Computed values

Q: What does PBEsol on r²SCAN geometries give for Ta on Zr's site in amorphous Ni50Zr50 (mean over sites) (remark: not checked against measurements; a learned potential made the glass; only 1 site gave a value; sites were chosen for an easy hop of the host's atom)?
A: The E_b(solute–V_Zr), neighbouring pair, positive for attraction is -0.11 eV and the hopping barrier to a neighbouring vacant Zr site is 0.65 eV.